{"formula": "TiSiSe", "sg": "P4/nmm, #129", "case": "non-spin-polarized", "xc": "r2SCAN meta-GGA", "calculated bandgap energy [eV]": 0.00}